Calculated properties

second intermediate in the aqueous cleavage of the Si-O bond of Si(CF3)(OH)2-OSiH3 (a cluster model of a low-k film or a silane's monolayer) by HF with H3O⁺, 3 further explicit waters, etchant at 1 mol/L, its parts already together, associative path; at this point: adduct
functional: B3LYP-D4/C-PCM
r(Si–O_leaving): 1.855 angstrom
length of the new Si-F bond: 1.683 angstrom
angle subtended at the central atom by the added group and the leaving group: 179 degrees

first transition state in the aqueous cleavage of the Si-O bond of SiF3-OAl(OH)2(H2O) (a cluster model of a silicate of Al) by HF, 3 further explicit waters, etchant at 1 mol/L, associative path; at this point: Si-F forms
functional: B3LYP-D4/C-PCM
r(Si–O_leaving): 1.569 angstrom
modulus of the imaginary frequency ω_i: 174 cm⁻¹
forming Si–F bond distance: 2.266 angstrom
angle θ between the incipient bond and the bond to the leaving group (LG): 86 degrees

the first transition state in the aqueous cleavage of the Si-O bond of Si(CF3)(OH)2-OSiH3 (a cluster model of a low-k film or a silane's monolayer) by HF, 3 further explicit waters, etchant at 1 mol/L, associative path; at this point: Si-F forms and 2 H transfers
functional: B3LYP-D4/C-PCM
r(Si–O_leaving): 1.620 angstrom
modulus of the imaginary frequency ω_i: 181 cm⁻¹
forming Si–F bond distance: 2.349 angstrom
angle θ between the incipient bond and the bond to the leaving group (LG): 83 degrees

fifth intermediate in the aqueous cleavage of the Si-O bond of Si(NH2)(OH)2-OSiH3 (a cluster model of silicon oxynitride) by H3PO4 with H3O⁺, 3 further explicit waters, etchant at 1 mol/L, its parts already together, associative path; at this point: adduct
functional: B3LYP-D4/C-PCM
r(Si–O_leaving): 1.933 angstrom

third intermediate in the aqueous cleavage of the Si-O bond of SiF-O at a corner of the prism Si6O9, on the edge between its two triangles, whose other corners bear H (a cluster model of SiO2) by water, 3 further explicit waters, in pure water, associative path; at this point: adduct
functional: B3LYP-D4/C-PCM
r(Si–O_leaving): 2.006 angstrom

the transition state in the aqueous cleavage of the Si-O bond of Si(OSiH3)F2-OSiH3 (a cluster model of SiO2) by water, no further explicit waters, etchant at 1 mol/L, direct path with no adduct; at this point: Si-O forms, Si-O breaks and H transfer
functional: B3LYP-D4/C-PCM
r(Si–O_leaving): 1.872 angstrom
modulus of the imaginary frequency ω_i: 1368 cm⁻¹
forming Si–O bond distance: 1.739 angstrom
angle θ between the incipient bond and the bond to the leaving group (LG): 73 degrees

fifth transition state in the aqueous cleavage of the Si-O bond of SiF3-OSi(OH)3 (a cluster model of SiO2) by F⁻, 4 further explicit waters, etchant at 1 mol/L, associative path; at this point: Si-O breaks
functional: B3LYP-D4/C-PCM
r(Si–O_leaving): 2.529 angstrom
modulus of the imaginary frequency ω_i: 38 cm⁻¹

third transition state in the aqueous cleavage of the Si-O bond of Si(OH)3-OSi(CH3)3 (a cluster model of a silylated oxide or low-k film) by H3PO4, 3 further explicit waters, etchant at 1 mol/L, associative path; at this point: H transfer
functional: B3LYP-D4/C-PCM
r(Si–O_leaving): 1.812 angstrom
modulus of the imaginary frequency ω_i: 223 cm⁻¹

the first transition state in the aqueous cleavage of the Si-O bond of SiF3-OSi(OH)3 (a cluster model of SiO2) by OH⁻, 6 further explicit waters, etchant at 1 mol/L, associative path; at this point: Si-O forms
functional: B3LYP-D4/C-PCM
r(Si–O_leaving): 1.576 angstrom
modulus of the imaginary frequency ω_i: 52 cm⁻¹
forming Si–O bond distance: 2.809 angstrom
angle θ between the incipient bond and the bond to the leaving group (LG): 80 degrees

the second transition state in the aqueous cleavage of the Si-O bond of Si(C(CH3)3)(OH)2-OSiH3 (a cluster model of a low-k film or a silane's monolayer) by water (helped by H3PO4), 3 further explicit waters, etchant at 1 mol/L, associative path; at this point: Si-O breaks and H transfer
functional: B3LYP-D4/C-PCM
remark: a structure keeps a stray imaginary mode
r(Si–O_leaving): 2.031 angstrom
modulus of the imaginary frequency ω_i: 586 cm⁻¹

intermediate in the aqueous cleavage of the Si-O bond of Si(CH2Cl)(CH3)2-OSiH3 (a cluster model of a silylated oxide or low-k film) by HF2⁻, 3 further explicit waters, etchant at 1 mol/L, associative path; at this point: adduct
functional: B3LYP-D4/C-PCM
r(Si–O_leaving): 1.781 angstrom
length of the new Si-F bond: 2.007 angstrom
angle subtended at the central atom by the added group and the leaving group: 175 degrees

SiO2 cluster model Si(OSiH3)2(OH)-OH in the intermediate state of its Si–O bond-breaking reaction with H2F3⁻ in water, 3 further explicit waters, etchant at 1 mol/L, associative path; at this point: adduct
functional: B3LYP-D4/C-PCM
r(Si–O_leaving): 1.854 angstrom
length of the new Si-F bond: 1.723 angstrom
angle subtended at the central atom by the added group and the leaving group: 180 degrees

first saddle point for OH⁻-driven Si-O bond cleavage in Si(OSiH3)3-OSiH3, a cluster model for SiO2, with the N(CH3)4⁺ cation, in aqueous solution, 3 further explicit waters, etchant at 1 mol/L, its parts already together, associative path; at this point: Si-O forms
functional: B3LYP-D4/C-PCM
r(Si–O_leaving): 1.630 angstrom
modulus of the imaginary frequency ω_i: 158 cm⁻¹
forming Si–O bond distance: 2.431 angstrom
angle θ between the incipient bond and the bond to the leaving group (LG): 82 degrees

the second transition state in the aqueous cleavage of the Si-O bond of Si(NH2)2(OH)-OSiH3 (a cluster model of silicon oxynitride) by H2F3⁻, 3 further explicit waters, etchant at 1 mol/L, associative path; at this point: H transfer
functional: B3LYP-D4/C-PCM
r(Si–O_leaving): 1.656 angstrom
modulus of the imaginary frequency ω_i: 969 cm⁻¹

fourth transition state in the aqueous cleavage of the Si-O bond of SiF3-OGa(OH)2(H2O) (a cluster model of a silicate of Ga) by HF, 3 further explicit waters, etchant at 1 mol/L, associative path; at this point: H transfer
functional: B3LYP-D4/C-PCM
r(Si–O_leaving): 1.844 angstrom
modulus of the imaginary frequency ω_i: 580 cm⁻¹

SiO2 model cluster Si(OH)3-OSi(OSiH3)3 at the third transition state of its silicon–oxygen bond cleavage by H3PO4 in aqueous medium, 3 further explicit waters, etchant at 1 mol/L, associative path; at this point: Si-O breaks
functional: B3LYP-D4/C-PCM
r(Si–O_leaving): 2.395 angstrom
modulus of the imaginary frequency ω_i: 76 cm⁻¹

exit-channel complex of the protolysis Si(OCH3)2(OH)2(g) + H2O(g) → Si(OCH3)(OH)3(g) + CH3OH(g), singlet
functional: ωB97X-D3(BJ)
d(Si–O) for the bond broken by the reaction: 3.35 angstrom
bond order (Mayer) of the Si–O bond broken on going from reactants to products: 0.03
d(H–O) for the bond broken by the reaction: 3.70 angstrom
bond order (Mayer) of the H–O bond broken on going from reactants to products: 0.00
Si–O separation for the bond created by the reaction: 1.64 angstrom
Mayer bond order of the new Si–O bond made by the reaction: 1.26

the sixth transition state in the aqueous cleavage of the Si-O bond of Si(NH2)2(OH)-OSiH3 (a cluster model of silicon oxynitride) by HF with H3PO4, 3 further explicit waters, etchant at 1 mol/L, its parts already together, associative path; at this point: Si-O breaks
functional: B3LYP-D4/C-PCM
r(Si–O_leaving): 2.631 angstrom
modulus of the imaginary frequency ω_i: 85 cm⁻¹

the first transition state in the aqueous cleavage of the Si-O bond of Si(OH)2F-OSi(OH)3 (a cluster model of SiO2) by HF, 2 further explicit waters, etchant at 1 mol/L, associative path; at this point: Si-F forms and H transfer
functional: B3LYP-D4/C-PCM
r(Si–O_leaving): 1.631 angstrom
modulus of the imaginary frequency ω_i: 207 cm⁻¹
forming Si–F bond distance: 2.158 angstrom
angle θ between the incipient bond and the bond to the leaving group (LG): 85 degrees

the intermediate in the aqueous cleavage of the Si-O bond of Si(OSiH3)2(OH)-OH (a cluster model of SiO2) by OH⁻, 3 further explicit waters, etchant at 1 mol/L, associative path; at this point: adduct
functional: B3LYP-D4/C-PCM
r(Si–O_leaving): 1.772 angstrom